Simulation summary

When ordered Mg0.5Zn0.5Te0.875Se0.125 (Pm) is calculated with GGA-PBE, the atomic volume is 31 Å3/atom. We ran PBE+D3 on V(Sb)^0 in ordered AlAs0.5Sb0.5 (R3m) (28-site supercell) (remark: doubtful: the moment doesn't fit the electron count, so bands are partly filled on this k-mesh) and found that its net magnetic moment of the simulation cell (spin only) is 0.891 μ_B and its maximum local spin moment is 0.194 μ_B.